Simulation summary

- SnSbF5 (Pbcm): r²SCAN+rVV10 layer electron affinity 1.85 eV, layer thickness between outermost nuclei 4.56 Å, layer spacing in the crystal 4.64 Å, shortest contact between layers 2.89 Å
- monoclinic MnCdI₄ (No. 12): r²SCAN+U+rVV10 layer electron affinity 3.91 eV, layer thickness between outermost nuclei 3.41 Å, layer strain when freed 0.0 %, layer spacing in the crystal 6.87 Å, shortest contact between layers 4.20 Å
- monoclinic IrAgCl₆ (No. 5): r²SCAN+rVV10 layer electron affinity 6.82 eV, layer net moment 2 μB per formula unit, layer thickness between outermost nuclei 2.67 Å, layer strain when freed 0.0 %, layer spacing in the crystal 5.53 Å, shortest contact between layers 3.39 Å
- monoclinic RhTlF₆ (No. 12): r²SCAN+rVV10 layer electron affinity 6.07 eV, layer thickness between outermost nuclei 2.57 Å, layer spacing in the crystal 3.96 Å, shortest contact between layers 2.72 Å
- Na2CaP2S6·8H2O (C2/c): r²SCAN+rVV10 layer electron affinity 1.94 eV, layer thickness between outermost nuclei 4.42 Å, layer spacing in the crystal 6.03 Å, shortest contact between layers 2.22 Å
- monoclinic CH₅ClNO₃PZn (No. 14): r²SCAN+rVV10 layer electron affinity 1.58 eV, layer thickness between outermost nuclei 6.64 Å, layer spacing in the crystal 7.77 Å, shortest contact between layers 2.28 Å
- triclinic SrSb₂F₁₂ (No. 2): r²SCAN+rVV10 layer electron affinity 5.18 eV, layer thickness between outermost nuclei 7.66 Å, layer spacing in the crystal 8.59 Å, shortest contact between layers 2.76 Å
- Sn2IBr3 (C2/m): r²SCAN+rVV10 layer electron affinity 3.92 eV, layer thickness between outermost nuclei 3.90 Å, layer spacing in the crystal 6.06 Å, shortest contact between layers 3.44 Å